r²SCAN run on amorphous In-Ga-Zn oxide (In:Ga:Zn = 1:1:4), O atom (bonded to 2 In and 1 Zn; to 2 In and 2 Zn without the defect; 3.54 Å from the defect) at interstitial H (charge -1; as a hydroxyl; nearest metals Ga at 2.5 Å, Zn at 2.7 Å, In at 2.8 Å, Ga at 3.4 Å and Zn at 3.6 Å) (remark: such values missed their lab check; a learned potential made the glass; metals trap two of the electrons, and in HSE06 such forms are almost never as stable as charge +1; includes a lasting rearrangement of the glass; the sign means little, as η is near 1) finished: quadrupole coupling C_Q of ¹⁷O = 3.91 MHz, field-gradient asymmetry η = 0.94
HSE06 on r2SCAN geometries run on amorphous InGaZnO4, O atom (bonded to 2 In and 2 Zn; 3.24 Å from the defect) at an O vacancy (charge +2; the missing O was bonded to 1 In and 3 Zn; nearest metals Zn at 2.0 Å, In at 2.2 Å, Zn at 2.4 Å, Zn at 2.7 Å and Zn at 3.3 Å) (remark: such values missed their lab check; a learned potential made the glass; includes a lasting rearrangement of the glass) finished: quadrupole coupling C_Q of ¹⁷O = 2.45 MHz
HSE06 on r2SCAN geometries run on amorphous In-Zn oxide (In:Zn = 1:1), O atom (bonded to 1 In and 2 Zn at 1.92 to 2.05 Å), defect-free, quenched sample 2 (remark: such values missed their lab check; a learned potential made the glass) finished: quadrupole coupling C_Q of ¹⁷O = 6.03 MHz
LAK on r2SCAN geometries run on amorphous ternary oxide containing indium and zinc in a mole ratio of 1 to 5, O atom (bonded to 1 In and 3 Zn; 2.82 Å from the defect) at interstitial H (charge -1; as H on metal; nearest metals Zn at 1.7 Å, Zn at 1.7 Å, In at 2.7 Å, In at 3.0 Å and Zn at 3.0 Å) (remark: such values missed their lab check; a learned potential made the glass; usually not the lowest form at this charge) finished: quadrupole coupling C_Q of ¹⁷O = -2.00 MHz
r2SCAN with semicore states run on amorphous In-Ga-Zn oxide (In:Ga:Zn = 2:2:1), O atom (bonded to 3 In and 1 Zn at 1.99 to 2.25 Å), defect-free, quenched sample 5 (remark: such values missed their lab check; a learned potential made the glass) finished: quadrupole coupling C_Q of ¹⁷O = 2.57 MHz
r²SCAN run on amorphous In-Ga-Zn oxide (In:Ga:Zn = 3:1:2), O atom (bonded to 2 In and 2 Zn; 2.51 Å from the defect) at an O vacancy holding one H (charge -1; as H on metal; the missing O was bonded to 3 In and 1 Zn; nearest metals Zn at 1.7 Å, In at 2.1 Å, In at 2.4 Å, In at 2.5 Å and In at 3.5 Å) (remark: such values missed their lab check; a learned potential made the glass; it may ionize in a larger cell; metals trap two of the electrons, and in HSE06 such forms are almost never as stable as charge +1) finished: quadrupole coupling C_Q of ¹⁷O = -1.68 MHz, field-gradient asymmetry η = 0.35
r²SCAN run on amorphous InGaZnO_x (In/Ga/Zn molar ratio 2/3/1), O atom (bonded to 2 In and 1 Ga; 3.14 Å from the defect) at an O vacancy holding two H (charge +2; as one H on metal and a hydroxyl; the missing O was bonded to 2 In, 1 Ga and 1 Zn; nearest metals Ga at 1.8 Å, In at 2.2 Å, Zn at 2.5 Å, In at 2.5 Å and In at 3.6 Å) (remark: such values missed their lab check; a learned potential made the glass) finished: quadrupole coupling C_Q of ¹⁷O = 5.32 MHz, field-gradient asymmetry η = 0.34
LAK on r2SCAN geometries run on amorphous In-Ga-Zn oxide (In:Ga:Zn = 10:1:1), O atom (bonded to 3 In at 2.14 to 2.20 Å), defect-free, quenched sample 1 (remark: such values missed their lab check; a learned potential made the glass; the sign means little, as η is near 1) finished: quadrupole coupling C_Q of ¹⁷O = -1.91 MHz
r²SCAN run on amorphous ternary oxide containing gallium and zinc in a mole ratio of 1 to 5, O atom (bonded to 3 Ga and 1 Zn; to 1 Ga and 3 Zn without the defect; 2.38 Å from the defect) at an O vacancy holding one H (charge -1; as H on metal; the missing O was bonded to 2 Ga and 1 Zn; nearest metals Ga at 1.7 Å, Zn at 1.8 Å, Ga at 2.5 Å, Zn at 3.1 Å and Zn at 3.3 Å) (remark: such values missed their lab check; a learned potential made the glass; metals trap two of the electrons, and in HSE06 such forms are almost never as stable as charge +1) finished: quadrupole coupling C_Q of ¹⁷O = 2.63 MHz, field-gradient asymmetry η = 0.74
r²SCAN run on amorphous InGaZnO_x (In/Ga/Zn molar ratio 2/1/1), O atom (bonded to 4 In at 2.17 to 2.24 Å), defect-free, quenched sample 3 (remark: such values missed their lab check; a learned potential made the glass) finished: quadrupole coupling C_Q of ¹⁷O = 2.43 MHz, field-gradient asymmetry η = 0.46
r²SCAN run on amorphous In-Ga-Zn oxide (In:Ga:Zn = 3:1:1), O atom (bonded to 2 In and 1 Ga at 1.90 to 2.32 Å), defect-free, quenched sample 4 (remark: such values missed their lab check; a learned potential made the glass) finished: quadrupole coupling C_Q of ¹⁷O = -3.67 MHz, field-gradient asymmetry η = 0.79
LAK on r2SCAN geometries run on amorphous ternary oxide containing indium and gallium in a mole ratio of 3 to 1, O atom (bonded to 3 In and 1 Ga at 1.91 to 2.29 Å), defect-free, quenched sample 4 (remark: such values missed their lab check; a learned potential made the glass; the sign means little, as η is near 1) finished: quadrupole coupling C_Q of ¹⁷O = -1.73 MHz
LAK on r2SCAN geometries run on amorphous ternary oxide containing indium and zinc in a mole ratio of 1 to 3, O atom (bonded to 4 Zn; 3.76 Å from the defect) at interstitial H (charge -1; as a hydroxyl; nearest metals Zn at 2.2 Å, Zn at 2.3 Å, Zn at 2.4 Å, Zn at 2.6 Å and In at 2.8 Å) (remark: such values missed their lab check; a learned potential made the glass; it may ionize in a larger cell; metals trap two of the electrons, and in HSE06 such forms are almost never as stable as charge +1) finished: quadrupole coupling C_Q of ¹⁷O = 2.20 MHz
r²SCAN run on amorphous InGaZnO_x (In/Ga/Zn molar ratio 1/3/6), O atom (bonded to 1 Ga and 2 Zn; 2.52 Å from the defect) at interstitial H (charge -1; as H on metal; nearest metals Zn at 1.6 Å, Zn at 1.7 Å, Ga at 2.3 Å, Zn at 2.9 Å and Zn at 3.0 Å) (remark: such values missed their lab check; a learned potential made the glass; usually not the lowest form at this charge) finished: quadrupole coupling C_Q of ¹⁷O = 5.06 MHz, field-gradient asymmetry η = 0.86
LAK on r2SCAN geometries run on non-crystalline Ga2O3, O atom (bonded to 3 Ga; 3.83 Å from the defect) at interstitial H (charge -1; as a hydroxyl; nearest metals Ga at 2.5 Å, Ga at 2.6 Å, Ga at 2.6 Å, Ga at 2.7 Å and Ga at 3.0 Å) (remark: such values missed their lab check; a learned potential made the glass; metals trap two of the electrons, and in HSE06 such forms are almost never as stable as charge +1) finished: quadrupole coupling C_Q of ¹⁷O = 5.10 MHz
HSE06 on r2SCAN geometries run on amorphous ternary oxide containing gallium and zinc in a mole ratio of 1 to 2, O atom (bonded to 4 Zn; 2.70 Å from the defect) at an O vacancy holding two H (charge +2; as one H on metal and a hydroxyl; the missing O was bonded to 1 Ga and 3 Zn; nearest metals Ga at 1.9 Å, Zn at 1.9 Å, Zn at 2.1 Å, Zn at 2.8 Å and Zn at 3.3 Å) (remark: such values missed their lab check; a learned potential made the glass) finished: quadrupole coupling C_Q of ¹⁷O = 3.62 MHz
r²SCAN run on amorphous ternary oxide containing indium and zinc in a mole ratio of 1 to 2, O atom (bonded to 1 In and 3 Zn; 3.73 Å from the defect) at interstitial H (charge -1; as H on metal; nearest metals Zn at 1.5 Å, In at 2.2 Å, Zn at 2.5 Å, In at 2.6 Å and Zn at 2.8 Å) (remark: such values missed their lab check; a learned potential made the glass; usually not the lowest form at this charge; includes a lasting rearrangement of the glass) finished: quadrupole coupling C_Q of ¹⁷O = -2.26 MHz, field-gradient asymmetry η = 0.40
r2SCAN with semicore states run on amorphous InGaZnO_x (In/Ga/Zn molar ratio 1/3/2), O atom (bonded to 3 Ga at 1.87 to 1.90 Å), defect-free, quenched sample 7 (remark: such values missed their lab check; a learned potential made the glass) finished: quadrupole coupling C_Q of ¹⁷O = 6.28 MHz
HSE06 on r2SCAN geometries run on amorphous InGaZnO_x (In/Ga/Zn molar ratio 1/1/2), O atom (bonded to 1 Ga and 2 Zn at 1.89 to 1.95 Å), defect-free, quenched sample 4 (remark: such values missed their lab check; a learned potential made the glass) finished: quadrupole coupling C_Q of ¹⁷O = 5.06 MHz
LAK on r2SCAN geometries run on amorphous InGaZnO_x (In/Ga/Zn molar ratio 1/2/1), O atom (bonded to 1 In and 2 Ga; 2.89 Å from the defect) at an O vacancy (charge +2; the missing O was bonded to 2 Ga and 1 Zn; nearest metals Zn at 2.2 Å, Ga at 2.3 Å, Ga at 2.3 Å, Ga at 3.0 Å and Ga at 3.2 Å) (remark: such values missed their lab check; a learned potential made the glass) finished: quadrupole coupling C_Q of ¹⁷O = 5.97 MHz
LAK on r2SCAN geometries run on amorphous ternary oxide containing indium and zinc in a mole ratio of 5 to 1, O atom (bonded to 3 In and 1 Zn; 3.29 Å from the defect) at an O vacancy holding two H (charge +2; as one H on metal and a hydroxyl; the missing O was bonded to 3 In; nearest metals In at 2.1 Å, In at 2.1 Å, In at 2.3 Å, In at 3.4 Å and In at 3.6 Å) (remark: such values missed their lab check; a learned potential made the glass; includes a lasting rearrangement of the glass) finished: quadrupole coupling C_Q of ¹⁷O = 3.57 MHz
r²SCAN run on amorphous In-Ga-Zn oxide (In:Ga:Zn = 3:2:1), O atom (bonded to 4 In at 2.12 to 2.30 Å), defect-free, quenched sample 2 (remark: such values missed their lab check; a learned potential made the glass) finished: quadrupole coupling C_Q of ¹⁷O = -2.23 MHz, field-gradient asymmetry η = 0.41
r²SCAN run on amorphous InGaZnO_x (In/Ga/Zn molar ratio 2/1/3), O atom (bonded to 1 In, 1 Ga and 2 Zn at 1.88 to 2.21 Å), defect-free, quenched sample 1 (remark: such values missed their lab check; a learned potential made the glass) finished: quadrupole coupling C_Q of ¹⁷O = 2.57 MHz, field-gradient asymmetry η = 0.60
r²SCAN run on amorphous In-Ga-Zn oxide (In:Ga:Zn = 2:1:2), O atom (bonded to 1 In and 2 Ga; to 2 In and 2 Ga without the defect; 2.87 Å from the defect) at an O vacancy holding one H (charge +1; as H on metal; the missing O was bonded to 1 In, 1 Ga and 2 Zn; nearest metals Zn at 2.0 Å, Zn at 2.0 Å, Ga at 2.2 Å, In at 2.9 Å and Zn at 3.1 Å) (remark: such values missed their lab check; a learned potential made the glass; includes a lasting rearrangement of the glass) finished: quadrupole coupling C_Q of ¹⁷O = 4.67 MHz, field-gradient asymmetry η = 0.22
LAK on r2SCAN geometries run on amorphous InGaZnO_x (In/Ga/Zn molar ratio 4/2/3), O atom (bonded to 3 In and 1 Zn; 2.24 Å from the defect) at interstitial H (charge +1; as a hydroxyl; nearest metals Zn at 2.3 Å, Zn at 2.4 Å, Zn at 2.4 Å, In at 2.5 Å and Ga at 3.0 Å) (remark: such values missed their lab check; a learned potential made the glass) finished: quadrupole coupling C_Q of ¹⁷O = 1.97 MHz
HSE06 on r2SCAN geometries run on amorphous Ga-Zn oxide (Ga:Zn = 1:1), O atom (bonded to 2 Ga and 2 Zn; 3.28 Å from the defect) at interstitial H (charge -1; as a hydroxyl; nearest metals Ga at 2.4 Å, Ga at 2.5 Å, Zn at 2.5 Å, Ga at 2.7 Å and Ga at 2.9 Å) (remark: such values missed their lab check; a learned potential made the glass; metals trap two of the electrons, and in HSE06 such forms are almost never as stable as charge +1; includes a lasting rearrangement of the glass) finished: quadrupole coupling C_Q of ¹⁷O = 4.74 MHz
r²SCAN run on amorphous In-Ga oxide (In:Ga = 1:1), O atom (bonded to 2 In and 1 Ga at 1.91 to 2.04 Å), defect-free, quenched sample 3 (remark: such values missed their lab check; a learned potential made the glass) finished: quadrupole coupling C_Q of ¹⁷O = 3.93 MHz, field-gradient asymmetry η = 0.67
LAK on r2SCAN geometries run on amorphous ternary oxide containing indium and gallium in a mole ratio of 1 to 5, O atom (bonded to 3 Ga; 2.88 Å from the defect) at an O vacancy holding one H (charge +1; as H on metal; the missing O was bonded to 1 In and 2 Ga; nearest metals Ga at 1.8 Å, In at 2.2 Å, Ga at 2.3 Å, Ga at 3.4 Å and Ga at 3.7 Å) (remark: such values missed their lab check; a learned potential made the glass) finished: quadrupole coupling C_Q of ¹⁷O = 4.77 MHz
LAK on r2SCAN geometries run on amorphous In-Ga oxide (In:Ga = 2:1), O atom (bonded to 2 In and 1 Ga at 1.85 to 2.10 Å), defect-free, quenched sample 1 (remark: such values missed their lab check; a learned potential made the glass) finished: quadrupole coupling C_Q of ¹⁷O = 4.99 MHz
HSE06 on r2SCAN geometries run on amorphous ternary oxide containing gallium and zinc in a mole ratio of 5 to 1, O atom (bonded to 3 Ga; 2.81 Å from the defect) at interstitial H (charge -1; as H on metal; nearest metals Ga at 1.6 Å, Ga at 2.1 Å, Ga at 3.0 Å, Ga at 3.1 Å and Zn at 3.3 Å) (remark: such values missed their lab check; a learned potential made the glass; usually not the lowest form at this charge; includes a lasting rearrangement of the glass) finished: quadrupole coupling C_Q of ¹⁷O = 5.32 MHz
LAK on r2SCAN geometries run on amorphous ternary oxide containing indium and gallium in a mole ratio of 1 to 2, O atom (bonded to 1 In and 2 Ga; 2.54 Å from the defect) at an O vacancy holding one H (charge -1; as H on metal; the missing O was bonded to 1 In and 3 Ga; nearest metals In at 2.0 Å, Ga at 2.1 Å, Ga at 2.2 Å, Ga at 2.4 Å and Ga at 3.2 Å) (remark: such values missed their lab check; a learned potential made the glass; metals trap two of the electrons, and in HSE06 such forms are almost never as stable as charge +1) finished: quadrupole coupling C_Q of ¹⁷O = 5.02 MHz